Computed values

Calculations on the (110) surface of BeGeAs2 (I-42d) with r2SCAN yield an ionisation energy of 5.25 eV.
Calculations on a (0 1 0)-oriented surface of monoclinic AgInSeS (Cc, monoclinic) with r2SCAN+rVV10 yield an ionisation energy of 5.96 eV.
Calculations on the (100) surface of In3Se2S2 (C2/m) with r2SCAN yield an ionisation energy of 5.44 eV.
Calculations on the (100) surface of rock-salt CaSe (Fm-3m) with r2SCAN+rVV10 yield an ionisation energy of 5.01 eV.
With r2SCAN+U, we obtain for a (2 0 1)-oriented surface of orthorhombic SrMn2F6 (Pnma, orthorhombic) an ionisation energy of 5.35 eV.
With r2SCAN, we obtain for a (0 0 1)-oriented surface of tetragonal AgHg2GaSe4 (I-42m, tetragonal) an ionisation energy of 5.47 eV.
With r2SCAN, we obtain for a (3 0 -1)-oriented surface of monoclinic Y12Bi3PO28 (C2/m, monoclinic) an ionisation energy of 5.52 eV.
Calculations on the (110) surface of ZrRhSb (F-43m) with r2SCAN+rVV10 yield an ionisation energy of 4.15 eV.